DFT results

Crystal  System  Method  Shortest distance from the molecule's Hf to an inhibitor's H [Å]  Elevation of the precursor's Hf above the highest non-hydrogen atom of the undisturbed layer [Å]  Total Bader charge of the adsorbed molecule [e]
bare W(110)  tetrakis(dimethylamido)hafnium adsorbed on a full inhibitor layer of (dimethylamino)trimethylsilane (bound by SiMe3(NMe2) → SiC5H14N* + ½ H2; 2.0 per nm²), 1.48 nm² cell  r2SCAN+rVV10  3.25  2.4  0.00
clean Cu(111) surface  tetraisopropoxohafnium adsorbed on a full inhibitor layer of aniline (bound by aniline → C6H6N* + ½ H2; 5.4 per nm²), 1.48 nm² cell  r2SCAN+rVV10  3.18  3.6  -0.01